Within r2SCAN+rVV10, the (103) surface of CuIn2AsSe2 (I-4m2) (ending in CuIn2 over Se) is found to have a work function of 4.39 eV.